Simulation summary

With r2SCAN+rVV10, we obtain for Ta(NMe2)5 adsorbed on α-quartz SiO2(0001) with 9.7 geminal silanols per nm² (coverage 0.70 per nm², intact) (remark: this method missed its lab check) an adsorption energy E_ads (negative = exothermic) of -0.78 eV.

With RPBE-D3//r2SCAN+rVV10, we obtain for FNO on hydroxylated α-Al2O3(0001) with 15.3 bridging OH per nm² (coverage 0.73 per nm², intact) (remark: not checked against measurements) an adsorption energy E_ads (negative = exothermic) of -0.56 eV.

With HSE06-D3//r2SCAN+rVV10, we obtain for hexafluoroacetylacetone (enol) adsorbed on Si(111), with one H on each top Si atom (coverage 0.87 per nm², intact) (remark: not checked against measurements; at best metastable, as a reacted form is lower in r2SCAN+rVV10) an adsorption energy E_ads (negative = exothermic) of -0.39 eV.

With RPBE-D3//r2SCAN+rVV10, we obtain for pyridine adsorbed on fluorinated monoclinic HfO2(001), with 7.6 bridging F per nm² (coverage 0.95 per nm², intact) (remark: not checked against measurements; one of several forms of this termination; the surface is metastable, as it has a lower form) an adsorption energy E_ads (negative = exothermic) of -1.30 eV.

With r2SCAN+rVV10, we obtain for Si2Cl6 adsorbed on bare rutile SnO2(110) (coverage 0.78 per nm², intact) (remark: not checked against measurements; depends on the slab's thickness; at best metastable, as a reacted form is lower in r2SCAN+rVV10) an adsorption energy E_ads (negative = exothermic) of -1.04 eV.

Calculations on CHF3 adsorbate on dimerized Si0.5Ge0.5(100), 2×1 reconstruction, every dimer atom carrying exactly one Cl (coverage 0.82 per nm², intact) with ωB97M-V//r2SCAN+rVV10 (remark: not checked against measurements; one random arrangement of the alloy) yield an adsorption energy E_ads (negative = exothermic) of -0.19 eV.

With rev-vdW-DF2, we obtain for HfCl4 adsorbed on the clean Mo(110) surface (coverage 0.89 per nm², intact) (remark: the same calculation in r2SCAN+rVV10 missed its lab check) an adsorption energy E_ads (negative = exothermic) of -2.89 eV.

Calculations on EtOH adsorbed on hydroxylated bixbyite In2O3(111), with 3.4 bridging OH per nm² (coverage 0.56 per nm², intact) with r2SCAN+rVV10 (remark: not checked against measurements) yield an adsorption energy E_ads (negative = exothermic) of -1.30 eV.

Calculations on CH3OH adsorbed on Ru(0001) precovered with 1.3 (EtCp) per nm² (1.59 nm² cell) with optB88-vdW//rev-vdW-DF2 (remark: the same calculation in rev-vdW-DF2 missed its lab check on clean surfaces) yield an E_ads (negative if bound) of -0.69 eV.

Calculations on SiO on the Si-terminated tetragonal MoSi2(112) surface at an initial O coverage of 14.5 atoms/nm² (1.24 nm² cell) with RPBE//rev-vdW-DF2 (remark: the same calculation in rev-vdW-DF2 missed its lab check on clean surfaces; the surface itself rearranges; the layer rearranges into a higher form than its reference, and a lower one may exist; the layer has a lower arrangement that the search missed; may include a further rebuilding of the surface) yield an E_ads (negative if bound) of -0.59 eV and a weakening of adsorption relative to the clean surface (positive if weaker) of 1.39 eV.

Calculations on BCl3 adsorbed on Cl-terminated Ge(100)-(2×1) with one Cl per dimer atom (coverage 0.78 per nm², intact) with rev-vdW-DF2//r2SCAN+rVV10 (remark: not checked against measurements) yield an adsorption energy E_ads (negative = exothermic) of -0.22 eV.

Calculations on Cr(CO)6/monolayer MoS2, freestanding (coverage 0.72 per nm², intact) with rev-vdW-DF2//r2SCAN+rVV10 (remark: not checked against measurements) yield an adsorption energy E_ads (negative = exothermic) of -0.32 eV.

With r2SCAN+rVV10, we obtain for benzene adsorbed on amorphous Si3N4 with 4.3 NH2 and 4.3 NH per nm² (coverage 0.86 per nm², intact) (remark: not checked against measurements; one small patch, and a learned potential made the glass; the surface is metastable, as it has a lower form) an adsorption energy E_ads (negative = exothermic) of -0.53 eV.

With RPBE, we obtain for OH on clean TiN(100) (coverage 0.86 per nm², intact) (remark: the same calculation in r2SCAN+rVV10 missed its lab check) an adsorption energy E_ads (negative = exothermic) of -3.61 eV.

Calculations on benzene adsorbed on Ir(111), with a quarter layer of O in fcc hollows (2×2) (coverage 0.98 per nm², intact) with rev-vdW-DF2 (remark: not checked against measurements; a bond of the surface opens) yield an adsorption energy E_ads (negative = exothermic) of -1.48 eV.